Simulation summary

r2SCAN+rVV10 run on In,Ta co-doped antipolar orthorhombic Pbca HfO₂ with 12.5% In and 12.5% Ta on the cation sites, stress-free, one quasi-random Hf24In4Ta4O64 cell (remark: not checked against measurements) finished: shortest edge of the pseudocubic cell = 4.985 Å, middle edge of the pseudocubic cell = 5.048 Å, longest edge of the pseudocubic cell = 5.211 Å
LDA run on perovskite-phase CaTiO₃, (001) film at -3% biaxial strain, space group Pm, pseudocubic axes a ≤ b, single domain at 0 K and fixed strain (remark: the same calculation in r2SCAN+rVV10 missed its lab check; the cell is polar, so this may be a frozen ferroelectric's response; r2SCAN+rVV10 missed a lab check of how strain shifts anatase's soft mode; r2SCAN+rVV10 overestimates undoped CaTiO3's permittivity) finished: polarization induced by 1 MV/cm (normal to the film, in the softer sense) = 6.31 μC/cm², energy density stored at 1 MV/cm (normal to the film, in the softer sense) = 3.52 J/cm³
rev-vdW-DF2 run on decomposition of adsorbed cyclo[CH₂CH₂CHCHCH] to adsorbed cyclopentadiene and adsorbed H on Ir(211) (remark: this method missed its lab check) finished: activation barrier from the adsorbed reactant = 0.13 eV
r2SCAN+rVV10 run on pseudomorphic Ti/WC(0001) with a clean, W-terminated substrate (remark: this method missed its lab check on wetting) finished: energy per atom to add monolayer 1 from the unstrained bulk metal (negative if it wets) = -0.37 eV, energy per atom to add monolayer 2 from the unstrained bulk metal = -0.05 eV, energy per atom to add monolayer 3 from the unstrained bulk metal = 0.05 eV, change in surface energy from the first monolayer, against the bulk metal = -0.81 J/m², binding energy per atom of the first monolayer against free atoms (positive if bound) = 5.24 eV
transition-state theory on r2SCAN+rVV10 run on organosilicate glass (SiCOH) with CH3/Si = 1 (Si₂₂C₂₂O₃₃H₆₆ model), one triplet O2 molecule, at one cell's bottleneck, centred 1.5 Å from the nearest atom of the undisturbed glass, closest contact O to H 2.47 Å (remark: not checked against measurements; the glass is a bond-switching model; the search can miss sites where the gas takes an electron or reacts; the gas only turns or shifts at the saddle; the top is approximate, as no saddle converged; uncertain by an order of magnitude or more; a real film may be far more permeable) finished: log10 of the permeability in mol/(m s Pa) (that cell's, dilute gas, 25 °C) = -16.2, log10 of the permeability in mol/(m s Pa) (that cell's, dilute gas, 200 °C) = -15.5, log10 of the permeability in mol/(m s Pa) (that cell's, dilute gas, 400 °C) = -15.1
LAK run on tetragonal CaPd₂As₂ [I4/mmm], r2SCAN structure finished: mean Fermi velocity = 7.22 ×10⁵ m/s
r2SCAN ΔSCF on r2SCAN+rVV10 geometries run on bare Si(100) slab with p(2×2) dimer buckling, surface Si atom (bonded to 3 Si, and to S of the adsorbate; 0.5 Å below the adsorbate-free surface's top heavy atom; one of 2 alike) beside adsorbed atomic S, coverage 0.85 per nm² (remark: its lab check passed, but had no case like this) finished: core-level Si 2p3/2 binding energy (from the vacuum level of the adsorbate-free surface, calibrated to one measured line) = 104.40 eV, core-level Si 2p3/2 binding-energy shift (relative to the substrate's own line) = 0.16 eV, initial-state part of the Si 2p3/2 shift (relative to the substrate's own line) = 0.11 eV, final-state (screening) part of the Si 2p3/2 shift (relative to the substrate's own line) = 0.05 eV
scalar-relativistic r2SCAN run on an isolated pair of neutral Li and Sr atoms, lowest electronic state found, spin-unrestricted finished: expectation value of S² (0.1 Å apart) = 3.76, expectation value of S² (0.125 Å apart) = 3.76, expectation value of S² (0.15 Å apart) = 3.76, expectation value of S² (0.2 Å apart) = 3.76, expectation value of S² (0.25 Å apart) = 3.77, expectation value of S² (0.3 Å apart) = 3.77